With PBEsol ΔSCF on r²SCAN+rVV10 geometries, we obtain for a C atom (in C9H24HfN3; bonded to 2 H, N and C; one of 3 alike) of the adsorbed product of the step N-H* + Hf(NEtMe)4 → N-Hf(NEtMe)3* + HNEtMe on (0001) face of beta-Si3N4 bearing 6.0 NH2 and 6.0 NH species per square nanometre (areal coverage of 0.67 per square nanometer) (remark: not checked against measurements; the product may have lower forms) a C 1s BE shift from C with 2 H, N and C as bonded neighbors in TEMAH vapor of -1.38 eV.
With r²SCAN+rVV10, we obtain for initially bare Pd(111), after adsorbing 7.6 H per nm² (0.79 nm² cell) (remark: its electronic state is in doubt; r2SCAN+rVV10's magnetism here may be an artefact) a no. of broken back bonds (whole cell) of 0.0.
With GGA-PBEsol, we obtain for hexagonal wurtzite GaN having Zn on 12.5% of its cation sites and compensating vacancies on 4.17% of its N sites (zero stress, single Ga42Zn6N46 SQS, lowest-energy unconstrained switching path found, 48 f.u. reversed) (remark: not checked against measurements) a ferroelectric switching energy barrier of 97.9 meV per formula unit.
With RPBE//rev-vdW-DF2, we obtain for *SiHF3 → *SiF3 + *H on Mo5Si3(110) (Si-terminated) (remark: the saddle is mainly another motion than the bond's breaking) an E_TS relative to the gas-phase reactant of 0.40 eV.